Computed values

In/Nb co-substituted Pca2₁ Hf₀.₅Zr₀.₅O₂ (In on 12.5% of cation sites, Nb on 12.5% of cation sites), stress-free, one quasi-random Hf12Zr12In4Nb4O64 cell by HSE06 hybrid DFT (remark: not checked against measurements) => calculated bandgap energy (counting any defect levels) 4.71 eV
formation of SiCl₃* and Me-amd* from SiCl₃N(C(CH₃)(NCH₃))(CH₃)* on the Si-terminated (011) facet of RhSi in the MnP structure (indexed with b < a < c), Me-amd: N,N'-dimethylacetamidinate by rev-vdW-DF2 (remark: not checked against measurements; a lower, chelated state may have been missed) => reaction energy with each species adsorbed separately -1.17 eV
the aqueous cleavage of the Si-Si bond of Si(OH)3-SiH2OH (a cluster model of silicon) by HF, 3 further explicit waters, etchant at 1 mol/L, associative path by ωB97M-V/SMD//B3LYP-D4 (remark: this method missed its lab check) => ΔG‡(25 °C, largest rise from reactants or any earlier minimum) 78.8 kJ mol⁻¹, log10 of the per-bond transition state theory rate in s⁻¹ at 25 °C in 1 M etchant -1.0, log_10 of the per-bond second-order Eyring rate constant (M⁻¹ s⁻¹) at 25 °C in the dilute limit -1.0
aqueous conversion of [CeF(OH)(H2O)5]⁺ (distorted capped trigonal prismatic, doublet) to [CeF(OH)(H2O)4]⁺ (octahedral, doublet), balanced by liquid water by r2SCAN-D4/SMD//B3LYP-D4 with no outer waters (remark: not checked against measurements; Ce's f orbital was held fixed, which can move it by several kJ/mol) => standard Gibbs free energy change at 25 °C -6.9 kJ mol⁻¹